{"compound": "ZrVN2", "space_group": "P3m1", "method": "PET-OMAD-S (machine-learned potential)", "elastic constant C44 [GPa]": 176.4, "Poisson's ratio (Hill average)": 0.293}
{"compound": "Ag3TeSe3F", "space_group": "R3m", "method": "SevenNet-0 (machine-learned potential)", "elastic constant C44 [GPa]": 3.22, "highest zone-centre vibration of the computed cell [cm⁻¹]": 218.6, "Poisson's ratio (Hill average)": 0.436, "longitudinal speed of sound in a polycrystal [km/s]": 2.572, "transverse speed of sound in a polycrystal [km/s]": 0.866, "elastic Debye temperature [K]": 97.95}
{"compound": "Mn2CoO6", "space_group": "P-31m", "method": "rVV10", "remark": "doubtful", "elastic constant C44 [GPa]": 9.23, "Poisson's ratio (Hill average)": 0.278}
{"compound": "Y2Pd2Ga", "space_group": "P4/mbm", "method": "PBEsol", "elastic constant C44 [GPa]": 45.82, "Poisson's ratio (Hill average)": 0.364, "longitudinal speed of sound in a polycrystal [km/s]": 4.232, "transverse speed of sound in a polycrystal [km/s]": 1.959, "elastic Debye temperature [K]": 240.5}
{"compound": "InAl4PSb4", "space_group": "I-4", "method": "PET-OMAD-S (machine-learned potential)", "elastic constant C44 [GPa]": 35.58, "Poisson's ratio (Hill average)": 0.285, "Vickers hardness (empirical estimate) [GPa]": 4.067, "longitudinal speed of sound in a polycrystal [km/s]": 4.508, "transverse speed of sound in a polycrystal [km/s]": 2.473, "elastic Debye temperature [K]": 270.5}
{"compound": "PdFeOTe", "space_group": "P4/nmm", "method": "CHGNet 0.3.0 (machine-learned potential)", "remark": "doubtful: it relaxed to a cell whose proportions differ from the given one's by over 8%", "elastic constant C44 [GPa]": 7.91, "Poisson's ratio (Hill average)": 0.401}
{"compound": "Cs5CuBi2", "space_group": "R-3m", "method": "MACE-MPA-0 (machine-learned potential)", "elastic constant C44 [GPa]": 3.52, "Poisson's ratio (Hill average)": 0.329, "longitudinal speed of sound in a polycrystal [km/s]": 1.994, "transverse speed of sound in a polycrystal [km/s]": 1.006, "elastic Debye temperature [K]": 92.08}
{"compound": "Hf3Zr3GaBi2", "space_group": "P-62m", "method": "PET-MAD-S 1.6 (machine-learned potential)", "elastic constant C44 [GPa]": 59.09, "Poisson's ratio (Hill average)": 0.286, "longitudinal speed of sound in a polycrystal [km/s]": 3.981, "transverse speed of sound in a polycrystal [km/s]": 2.179, "elastic Debye temperature [K]": 256.2}
{"compound": "Y8SnSb3Te4", "space_group": "R-3m", "method": "MACE-MPA-0 (machine-learned potential)", "elastic constant C44 [GPa]": 46.82, "Poisson's ratio (Hill average)": 0.260}
{"compound": "Nb4V2Mo3", "space_group": "P-3m1", "method": "PET-OMat-S (machine-learned potential)", "elastic constant C44 [GPa]": 50.62, "Poisson's ratio (Hill average)": 0.420, "longitudinal speed of sound in a polycrystal [km/s]": 5.239, "transverse speed of sound in a polycrystal [km/s]": 1.943, "elastic Debye temperature [K]": 258.7}
{"compound": "Al8Si", "space_group": "I4/mmm", "method": "PET-OMat-S (machine-learned potential)", "elastic constant C44 [GPa]": 26.08, "Poisson's ratio (Hill average)": 0.352, "longitudinal speed of sound in a polycrystal [km/s]": 6.305, "transverse speed of sound in a polycrystal [km/s]": 3.012, "elastic Debye temperature [K]": 399.2}
{"compound": "Sc2ZnAl3", "space_group": "P6_3/mmc", "method": "MACE-MPA-0 (machine-learned potential)", "elastic constant C44 [GPa]": 61.91, "Poisson's ratio (Hill average)": 0.214, "longitudinal speed of sound in a polycrystal [km/s]": 6.966, "transverse speed of sound in a polycrystal [km/s]": 4.201, "elastic Debye temperature [K]": 529.1}